Computed values

Mn₃Pt (P6₃/mmc) | r²SCAN | shear modulus 66 GPa | Young's modulus 167 GPa
Ta₅Ga₂C₃ (R3̄m) | r²SCAN | shear modulus 142 GPa | Young's modulus 354 GPa